MgMnCu4 (F-43m) was studied in DFT (r2SCAN), where its Cu–Cu nearest-neighbor distance equals 2.43 Å, its nearest-neighbour Mg–Cu distance equals 2.85 Å and its nearest-neighbour Mn–Cu distance equals 2.85 Å.
Within DFT (r2SCAN), Ba3In4Ge4 (Immm) is found to have an ω_p of 3.40 eV, an RMS Fermi velocity of 6.94 ×10⁵ m/s, a λ × ρ_0 of 31.3 ×10⁻¹⁶ Ω m², a lowest Drude plasma frequency of 2.95 eV, a largest principal value of ω_p of 3.69 eV and a product of resistivity and electron mean free path along the most favourable axis of 26.2 ×10⁻¹⁶ Ω m².
Within DFT (r2SCAN), PtAgSb (F-43m) is found to have a volume-specific absorption cross-section σ_abs/V of a small sphere in H₂O (400–700 nm) of 29 μm²/μm³ and a volume-specific absorption cross-section σ_abs/V of a small sphere in H₂O (700–1350 nm) of 3.1 μm²/μm³.
CaPbLa2O6 (R3) was studied in DFT (r2SCAN), where its La 4f electron count per atom (filled states) equals 0.2, its band center ε_4f − E_VBM of occupied La states equals -1.05 eV, its O 2p electron count per atom (filled states) equals 4.9 and its band center ε_2p − E_VBM of occupied O states equals -1.28 eV.
ZnGeO3 (Amm2) was studied in DFT (r2SCAN), where its elastic stiffness C44 equals 17.5 GPa, its elastic stiffness C55 equals 39.7 GPa and its elastic stiffness C66 equals 31.9 GPa.
Within DFT (r2SCAN), MnAuAl2 (P4/mmm) is found to have a net magnetic moment μ of 0.8 μB/atom.
C6H8ClCuN2 (C2/c) was studied in hybrid DFT (HSE06), where its calculated VBM–CBM gap equals 2.6 eV.
Within DFT (r2SCAN), L12 Pd3Cu is found to have a nearest-neighbour Pd–Cu distance of 2.71 Å and a Pd–Pd nearest-neighbor distance of 2.71 Å.
Within DFT (r2SCAN), NdMoO4Br (P-1) is found to have an elastic stiffness C24 of 5.8 GPa, an elastic stiffness C25 of -1.5 GPa, an elastic stiffness C26 of -4.4 GPa, an elastic stiffness C34 of 9.8 GPa, an elastic stiffness C35 of 4.1 GPa and an elastic stiffness C36 of -7.5 GPa.
Within DFT (r2SCAN), ScZr2In (Cmcm) is found to have an ω_p of 2.23 eV, an RMS Fermi velocity of 2.49 ×10⁵ m/s, a λ × ρ_0 of 26.6 ×10⁻¹⁶ Ω m², a lowest Drude plasma frequency of 1.94 eV, a largest principal value of ω_p of 2.48 eV and a product of resistivity and electron mean free path along the most favourable axis of 23.1 ×10⁻¹⁶ Ω m².
Within DFT (r2SCAN), SrY3Mg4 (P4/mmm) is found to have an Y 4d electron count per atom (filled states) of 2.5 and an E_F-referenced center of mass of the occupied Y 4d partial DOS of -1.04 eV.
MgInAlS4 (I-4) was studied in DFT (r2SCAN), where its basal-plane hole effective mass equals 2.4 m₀ and its hole effective mass along [001] equals 3.4 m₀.